Computed values

U-Mo compound U2Mo (#69) by r2SCAN => calculated E_gap 0.00 eV
W-Mo compound W2Mo (#69) by r2SCAN => heat of formation 0.00 eV/atom